Ni2La2O5 in #84, (110) surface, t_film = 9.3 Å by HSE06 → average nearest-neighbour interatomic distance 2.029 Å, separation of the film's two opposite outermost atomic planes 7.799 Å, shortest interatomic distance 1.863 Å
Au3Pd4Sc in #139, (100) surface, t_film = 4.1 Å by r²SCAN → average nearest-neighbour interatomic distance 2.709 Å, separation of the film's two opposite outermost atomic planes 2.323 Å, shortest interatomic distance 2.607 Å
AlIn8, (100) thin film, around 10 angstroms thick, outermost indium swapped out for lead by PBEsol → average nearest-neighbour interatomic distance 3.082 Å, geometric thickness (center to center of the outermost atoms) 7.916 Å, minimum distance d_min from a substitution site to any atom in the rest of the slab 3.082 Å
TaRhCoZn in I-4m2, (100) surface, 4.0 Å film by r²SCAN → average nearest-neighbour interatomic distance 2.476 Å, separation of the film's two opposite outermost atomic planes 2.418 Å, shortest interatomic distance 2.419 Å